Crystal	System	Theory	Result
NHNH on F/Ir(111) at an F precoverage of 13.6 atoms/nm²	slab area 1.03 × 10⁻¹⁴ cm² per cell	rev-vdW-DF2	adsorbate net charge from Bader charge analysis 0.20 e; change in work function due to adsorption -1.11 eV; highest harmonic wavenumber of the adsorbate 3291 cm-1
(CH₃)₂NNH₂ on NH/Rh(111) at a precoverage of 7.9 NH/nm²	slab area 1.01 × 10⁻¹⁴ cm² per cell	rev-vdW-DF2	adsorbate net charge from Bader charge analysis 0.01 e; change in work function due to adsorption -0.13 eV; highest harmonic wavenumber of the adsorbate 3268 cm-1
Ru(cyclo[CH2CHCHCHCHCH])(C6H6) adsorbed on Ru/Si-terminated CsCl-type RuSi(110)	-	rev-vdW-DF2	adsorbate net charge from Bader charge analysis -0.75 e; ΔΦ_ads at an area of 1.7 nm² per adsorbate -0.93 eV; highest harmonic wavenumber of the adsorbate 3081 cm-1
Ti(NMe2)4 adsorbed on bare Ni(111)	coverage 1.20 per nm², intact	r2SCAN+rVV10	Q_Bader(adsorbate), net -0.10 e; adsorbate-induced work function change -1.98 eV; magnitude of the net Hirshfeld spin moment on the adsorbate 0.04 μ_B